At the r²SCAN level, the fcc Rh Σ5(001) twist GB with W solute (boundary loaded with 1.38 solute atoms per nm²) (remark: this method missed its lab check) shows a segregation energy at the most stable site, relative to the most stable site in bulk Rh (negative = bound) of -0.17 eV.